First-principles data

Formula, Space group, System, Functional, Remark, Result, measured
Si4Ge2CSn, #8, -, DFT (PBE), -, Ge–neighbour distance averaged over the 4 closest atoms 2.426 Å; C–neighbour distance averaged over the 4 closest atoms 2.130 Å, -
FeB, Cmcm, "(001) surface, 4.4 Å film", DFT (PBEsol), -, magnetic moment 0.73 μB/atom, -
HfTe3, P21/m, -, PBE+D3(BJ), -, cell volume per atom 27.7 Å³/atom, -
cubic perovskite BaSnO3, -, -, DFT (PBE), -, lattice parameter along the a axis 4.175 Å; crystal density 6.940 g/cm³; mean NN distance 2.260 Å; Ba–neighbour distance averaged over the 12 closest atoms 2.952 Å, "a = 4.116 Å (cubic), density = 7.238 g/cm³"
Ni3Cd3S4, #6, "sulfur-site phosphorus (next to 1 Ni), doped with 25% phosphorus", DFT (PBEsol), -, lattice parameter along the a axis 7.100 Å; unit-cell parameter b 3.897 Å; cell length c 7.345 Å; average distance from the dopant atom to the nearest neighboring atom 2.084 Å; lattice volume change on a per-atom basis -0.643 %, -
Mg2SnSiN4, #82, -, DFT (PBEsol), -, effective mass of electrons 0.26 m_0, -
V3B4, Immm, "(100) surface, 4.4 Å film", DFT (LDA), -, work function φ 5.11 eV, -
Ge2Sb4Se3Te5, Cm, "sheet, 1 layer", HSE06@PBE, doubtful, ionization energy 5.59 eV, -
Sn5PbS4Se2, #38, -, MACE-MPA-0 (machine-learned potential), -, cell volume per atom 26.6 Å³/atom, -
GaTeCl, #58, "2D form, 2-layer slab", PBE+D3(BJ), -, ionization energy 6.53 eV, -
fcc Cd, -, "(111) face, d_slab = 17.7 Å", DFT (PBEsol), doubtful, surface formation energy 0.49 J/m2, Cd (phase not stated): mean surface energy = 0.67 J/m² (573 K)
PbMgO2, #129, -, PBE+D3, -, E_f -1.65 eV/atom, -
Ga5AlN4P2, #156, "neutral gallium-site vacancy (site 2 of 5), 36 atoms per supercell", PW91, doubtful, N(E) within ~0.4 eV of EF 0.183 states/eV per atom, -
Cu2InGaSe4, #82, "gallium-site silicon, on 1 of 4 sublattice sites", DFT (PBE), -, substitution energy E_sub 1.63 eV, -
In2GaAlN4, #6, "neutral indium on the gallium site, supercell size: 32 atoms, reference: pure elements", MACE-MPA-0 (machine-learned potential), -, defect formation enthalpy ΔHf 1.31 eV, -
TaNbCTe, #44, -, DFT (PBE), -, lattice parameter along the a axis 3.198 Å; unit-cell parameter b 3.322 Å; cell length c 12.50 Å; crystal density 10.35 g/cm³; mean NN distance 2.446 Å; shortest interatomic distance d_min 2.306 Å, -